First-principles data

| compound | space group | system | method | remark | surface energy σ [J/m²] |
|---|---|---|---|---|---|
| ScTeSe4 | C2/m | (310) surface | rev-vdW-DF2 | - | 0.2 |
| Tl2Cu2SnS4 | Ibam | (010) surface | r²SCAN | - | 0.2 |
| Hf3BSe3 | P21/m | (001) surface | r²SCAN | - | 0.3 |
| K$_{3}$BiAs$_{6}$Se$_{12}$ | P$\bar{3}$, trigonal | (01$\bar{1}$2) facet | r²SCAN | - | 0.2 |
| CaMgZn | Amm2, orthorhombic | (211) facet | r²SCAN | - | 0.8 |
| MgNbBr$_{6}$ | P$\bar{3}$1c, trigonal | (2$\bar{1}$$\bar{1}$6) facet | r2SCAN+rVV10 | - | 0.2 |
| NiAl$_{2}$ | I4/mmm, tetragonal | (102) facet, spin-paired calculation | r²SCAN | - | 1.8 |
| Zr2RuOs | Fm-3m | (111) surface | r²SCAN | - | 2.6 |
| Cu$_{2}$ZrSn | Fm$\bar{3}$m, cubic | (331) facet | r²SCAN | perhaps lowered by a distortion | 0.9 |
| PrNi$_{5}$Sn | P6$_{3}$/mmc, hexagonal | (10$\bar{1}$2) facet | r²SCAN | - | 1.6 |
| Ta$_{3}$Fe$_{8}$Al | P3m1, trigonal | (0001) facet | r²SCAN | - | 2.4 |
| BaAs$_{2}$P | C2/m, monoclinic | (22$\bar{1}$) facet | r²SCAN | - | 0.5 |
| Zr2Ni3Si | P63/mmc | (11-22) surface, no spin | PBEsol | - | 2.2 |
| La$_{2}$ZnPtO$_{6}$ | P2$_{1}$/c, monoclinic | (011) facet | r²SCAN | - | 1.3 |
| YPd$_{2}$Al$_{3}$ | P6/mmm, hexagonal | (20$\bar{2}$1) facet | r²SCAN | - | 1.6 |
| Zr3Ni3C | Fd-3m | (110) surface, no spin | r²SCAN | - | 2.2 |